Simulation summary

Within r²SCAN + spin-orbit coupling, Ga2Sr5As6 (space group Pbam, No. 55) is found to have a spin-splitting energy ΔE (VB) of 0.00 meV, a valence-band spin-splitting coefficient α of 0.00 eV Å, a magnitude of the conduction-band spin splitting of 0.00 meV and a spin-splitting parameter α of the conduction band of 0.00 eV Å.
wolframite-type scandium orthoniobate (space group P2/c, No. 13) was studied in r²SCAN + spin-orbit coupling, where its spin-splitting energy ΔE (VB) equals 0.00 meV, its valence-band spin-splitting coefficient α equals 0.00 eV Å, its magnitude of the conduction-band spin splitting equals 0.00 meV and its spin-splitting parameter α of the conduction band equals 0.00 eV Å.
Cu3Cs5I2Cl6 (space group Cmcm, No. 63) was studied in r²SCAN + spin-orbit coupling, where its spin-splitting energy ΔE (VB) equals 0.00 meV, its valence-band spin-splitting coefficient α equals 0.00 eV Å, its magnitude of the conduction-band spin splitting equals 0.00 meV and its spin-splitting parameter α of the conduction band equals 0.00 eV Å.
Within r²SCAN + spin-orbit coupling, Tl2P2S6 (space group Immm, No. 71) is found to have a spin-splitting energy ΔE (VB) of 0.00 meV, a valence-band spin-splitting coefficient α of 0.00 eV Å, a magnitude of the conduction-band spin splitting of 0.00 meV and a spin-splitting parameter α of the conduction band of 0.00 eV Å.
Bi3Se4Br (space group C2/m) was studied in r²SCAN + spin-orbit coupling, where its spin-splitting energy ΔE (VB) equals 0.00 meV, its valence-band spin-splitting coefficient α equals 0.00 eV Å, its magnitude of the conduction-band spin splitting equals 0.00 meV and its spin-splitting parameter α of the conduction band equals 0.00 eV Å.
LiPSe2 (space group Cc, No. 9) was studied in r²SCAN + spin-orbit coupling, where its spin-splitting energy ΔE (VB) equals 27 meV and its magnitude of the conduction-band spin splitting equals 16 meV.
C5H10N3O4P (space group P-1) was studied in r²SCAN + spin-orbit coupling, where its spin-splitting energy ΔE (VB) equals 0.00 meV, its valence-band spin-splitting coefficient α equals 0.00 eV Å, its magnitude of the conduction-band spin splitting equals 0.00 meV and its spin-splitting parameter α of the conduction band equals 0.00 eV Å.
AlScZnO4 (space group Imma, No. 74) was studied in r²SCAN + spin-orbit coupling, where its spin-splitting energy ΔE (VB) equals 0.00 meV, its valence-band spin-splitting coefficient α equals 0.00 eV Å, its magnitude of the conduction-band spin splitting equals 0.00 meV and its spin-splitting parameter α of the conduction band equals 0.00 eV Å.